Calculated properties

When WN(0001) grown on Ni3Si(111) is calculated with r2SCAN+rVV10, the ideal work of separation (W_sep) is 5.65 J m⁻², the shortest interfacial contact distance is 2.41 Å and the Φ(WN) − Φ(Ni3Si) is 0.153 eV.

When Ga2AsP(112) [zincblende (110)] grown on K2Se(110) is calculated with r2SCAN+rVV10, the ideal work of separation (W_sep) is 0.624 J m⁻², the shortest interfacial contact distance is 2.48 Å and the interface dipole barrier is 2.45 eV.

We ran r2SCAN+rVV10 on hexagonal GaN(10-10) grown on GaS(0001) and found that its ideal work of separation (W_sep) is 0.367 J m⁻², its shortest interfacial contact distance is 3.20 Å and its interface dipole barrier is 0.255 eV.

When Pna21 ZnCl2(010) on P4/nmm CaHBr(001) is calculated with r2SCAN+rVV10 with HSE06 band edges, the barrier height for holes going from ZnCl2 to CaHBr is -2.25 eV and the barrier height for electrons going from CaHBr to ZnCl2 is -1.83 eV.

When RaCa2O3 (space group P-3m1) is calculated with r2SCAN, the electronic contribution to the dielectric constant from r2SCAN is 3.84.

We ran r2SCAN+rVV10 on Ir2P(100) grown on RbCaF3(100) and found that its shortest interfacial contact distance is 2.38 Å and its interface dipole barrier is 2.98 eV.

We ran r2SCAN+rVV10 on I41/amd Mo2N(001) on P63/mmc Mg(10-11) and found that its ideal work of separation (W_sep) is 2.54 J m⁻², its shortest interfacial contact distance is 2.13 Å and its Φ(Mo2N) − Φ(Mg) is -0.296 eV.

We ran r2SCAN+rVV10 on Fe(110) on CaMoO4(001) (scheelite structure) (remark: this method failed a lab check: a work of adhesion's change between two substrates) and found that its separation work is 1.38 J m⁻², its min(W_sep, 2γ_metal) is 1.38 J m⁻² and its Young contact angle θY is 121 °.

When Fm-3m Ag(100) on P-43m Cu3TaS4(100), fit 4 is calculated with r2SCAN+rVV10, the shortest interfacial contact distance is 2.57 Å and the interface dipole barrier is -0.335 eV.

When the PtTe2–ML α-In2Se3 (octahedral In down) interface is calculated with r2SCAN+rVV10 with HSE06 band edges (remark: this method failed a lab check: a barrier's change between two contacts, against spectra), the electron injection barrier is -0.447 eV and the hole injection barrier is 1.99 eV.

When TlAgTe(100) grown on As2Te3(100) is calculated with r2SCAN+rVV10, the ideal work of separation (W_sep) is 0.404 J m⁻², the shortest interfacial contact distance is 2.98 Å and the interface dipole barrier is -0.462 eV.

We ran r2SCAN+rVV10 with HSE06 band edges on CuGaS2(110) on a BaNb2O6(010) substrate and found that its barrier height for holes going from CuGaS2 to BaNb2O6 is 3.43 eV and its barrier height for electrons going from BaNb2O6 to CuGaS2 is 1.27 eV.

When TiN(001) on LiYF4(112) (scheelite structure) is calculated with r2SCAN+rVV10 (remark: this method failed a lab check: a work of adhesion's change between two substrates), the separation work is 0.640 J m⁻², the min(W_sep, 2γ_metal) is 0.643 J m⁻² and the Young contact angle θY is 130 °.

When Pd3S(001) on monoclinic Al2O3(100) is calculated with r2SCAN+rVV10 with HSE06 band edges (remark: this method failed a lab check: a barrier's change between two metals on one substrate), the electron injection barrier is 2.95 eV and the hole injection barrier is 3.69 eV.

When monoclinic MoO2(10-1) grown on Mo5Si3(101) is calculated with r2SCAN+rVV10, the ideal work of separation (W_sep) is 2.85 J m⁻², the shortest interfacial contact distance is 1.78 Å and the Φ(MoO2) − Φ(Mo5Si3) is 1.94 eV.

We ran r2SCAN+rVV10 on YSb(100) grown on Bi2Se3O10(110) (remark: this method failed a lab check: work of separation) and found that its ideal work of separation (W_sep) is 0.877 J m⁻².

We ran r2SCAN+rVV10 on ScAlN2(010) [wurtzite (10-10)] grown on InSe(0001) (P-6m2) and found that its ideal work of separation (W_sep) is 0.575 J m⁻², its shortest interfacial contact distance is 3.09 Å and its interface dipole barrier is -0.609 eV.

We ran r2SCAN+rVV10 with HSE06 band edges on Pt(110) on RbLaO2(10-14), fit 2 (remark: this method failed a lab check: a barrier's change between two metals on one substrate) and found that its electron injection barrier is 2.17 eV and its hole injection barrier is 2.57 eV.

We ran r2SCAN+rVV10 on Sn(100) grown on CoGe2(111), fit 3 and found that its ideal work of separation (W_sep) is 1.43 J m⁻², its shortest interfacial contact distance is 2.65 Å and its Φ(Sn) − Φ(CoGe2) is -0.549 eV.

When I4/mmm MoSi2(110) on Fd-3m HfW2(100), fit 2 is calculated with r2SCAN+rVV10, the ideal work of separation (W_sep) is 4.32 J m⁻², the shortest interfacial contact distance is 2.54 Å and the Φ(MoSi2) − Φ(HfW2) is 0.234 eV.

We ran HSE06 + spin-orbit coupling on the MgS/GaAs heterojunction grown on GaAs(110) and found that its barrier height for holes going from MgS to GaAs is -2.70 eV, its calculated energy gap of MgS is 4.53 eV and its calculated energy gap of GaAs is 1.30 eV.

We ran r2SCAN+rVV10 on Pt(111) grown on BeSe(110), fit 2 (remark: this method failed a lab check: work of separation) and found that its ideal work of separation (W_sep) is 1.58 J m⁻².

When the PtSe2/Bi2Te3 vdW heterojunction is calculated with HSE06 with r2SCAN's spin-orbit shift, the calculated energy gap of PtSe2 is 1.74 eV.

When Fd-3m MgRh2O4(100) on Ima2 Ba2In2O5(100) is calculated with r2SCAN+rVV10 with HSE06 band edges, the barrier height for holes going from MgRh2O4 to Ba2In2O5 is 1.28 eV and the barrier height for electrons going from Ba2In2O5 to MgRh2O4 is 2.22 eV.

When Pm-3m HoRh(100) on Pnma NiSi(001) is calculated with r2SCAN+rVV10, the ideal work of separation (W_sep) is 4.14 J m⁻², the shortest interfacial contact distance is 2.22 Å and the Φ(HoRh) − Φ(NiSi) is -0.444 eV.

When WSi2(110) on La2O2Te(103), fit 3 is calculated with r2SCAN+rVV10 with HSE06 band edges (remark: this method failed a lab check: a barrier's change between two metals on one substrate), the electron injection barrier is 1.21 eV and the hole injection barrier is 1.41 eV.

We ran r2SCAN+rVV10 with HSE06 band edges on Pnma P2O5(100) on F-43m BeSe(100) and found that its barrier height for holes going from P2O5 to BeSe is -6.27 eV and its barrier height for electrons going from BeSe to P2O5 is -2.00 eV.

We ran r2SCAN+rVV10 with HSE06 band edges on CoSn(0001) on YNiSb(110) (remark: this method failed a lab check: a barrier's change between two metals on one substrate) and found that its electron injection barrier is 0.138 eV and its hole injection barrier is 0.263 eV.

When MoP(0001) grown on fcc Co(111), fit 2 is calculated with r2SCAN+rVV10, the ideal work of separation (W_sep) is 5.01 J m⁻², the shortest interfacial contact distance is 2.43 Å and the Φ(MoP) − Φ(Co) is -0.996 eV.

We ran r2SCAN+rVV10 on K(100) grown on GaP(100), fit 2 and found that its shortest interfacial contact distance is 3.11 Å and its interface dipole barrier is -3.32 eV.

We ran r2SCAN+rVV10 on V2O5(001) grown on cubic HfO2(111) and found that its ideal work of separation (W_sep) is 0.469 J m⁻², its shortest interfacial contact distance is 2.30 Å and its interface dipole barrier is 0.115 eV.

When Fm-3m Au(111) on Fm-3m Rb2SnCl6(111), fit 2 is calculated with r2SCAN+rVV10 (remark: this method failed a lab check: work of separation), the ideal work of separation (W_sep) is 0.372 J m⁻².